At the DFT-PBE level, Ge1 Li4 S6 Si1 in Cm, No. 8 shows a m_e* of 0.81 m₀. At the revPBE+D3(BJ) level, As1 Au2 Na4 Sb1 in Amm2, No. 38 (remark: doubtful: the gap is so narrow that the bands may be inverted) shows a m_e* of 0.24 m₀. According to DFT-PBE, Al2 B1 Ga3 P6 in Cm, No. 8 has a m_e* of 0.34 m₀. At the DFT-r2SCAN level, H4 Na2 Pt1 in I4/mmm, No. 139 shows a m_e* of 0.56 m₀. According to r²SCAN+D3(BJ), a sheet of 3R-MoS2 in R3m (2 layers) has a m_e* of 0.44 m₀. At the DFT-PBE level, Cs2AgBiI4Br2 in I4/mmm shows a m_e* of 0.23 m₀. According to DFT-PBEsol, As2 Fe1 Pd1 Se2 in P2_1, No. 4 (remark: doubtful: the gap is so narrow that the bands may be inverted) has a m_e* of 0.29 m₀. At the PBE+D3(BJ) level, a freestanding sheet of S1 Se1 W1 in P-3m1, No. 164 (4 layers) shows a m_e* of 0.54 m₀. At the revPBE+D3(BJ) level, Br1 Cl3 Cs2 Li2 in P-4m2, No. 115 shows a m_e* of 0.41 m₀. At the DFT-PBEsol level, C1 O8 Si3 in C2, No. 5 shows a m_e* of 0.53 m₀. According to rVV10, a freestanding sheet of ordered GeS0.5Se0.5 in Pmc2_1, No. 26 (2 layers) (remark: doubtful) has a m_e* of 0.38 m₀. At the DFT-PBE level, Mg2 N4 Si1 Sn1 in I-4, No. 82 shows a m_e* of 0.25 m₀.